YbCr4Al8 (space group I4/mmm), Co substituting for Cr, 25% Co | HSE06 | near-Fermi-level density of states (DOS, window half-width ≈ 0.4 eV) 0.315 states/eV per atom | spin polarization ratio near the Fermi energy -8.76 % | total spin moment per cell 7.456 Bohr magnetons | largest single-site spin moment (m_max) 3.030 Bohr magnetons
Rb2NaHgF6 (space group Fm-3m) | HSEsol (remark: doubtful: the cells may differ in a second way, such as a distortion that only some of them made, so their differences needn't come from the stated change) | near-Fermi-level density of states (DOS, window half-width ≈ 0.4 eV) 0.484 states/eV per atom
orthorhombic Y₂Pt₅Cu₅ (space group Pmmm, no. 47), neutral vacancy on the Pt sublattice (next to 4 Cu, 5 Pt and 3 Y), 24-atom simulation cell, with respect to the elemental phases | r2SCAN+SOC (remark: doubtful: it includes the strain energy of another functional's geometry) | defect formation enthalpy ΔHf 1.55 eV
Sr2Pt4PdGa3 (space group P-4m2), Cd substituting for Ga (8-fold site), 1 in 12 | r2SCAN-L | near-Fermi-level density of states (DOS, window half-width ≈ 0.4 eV) 0.419 states/eV per atom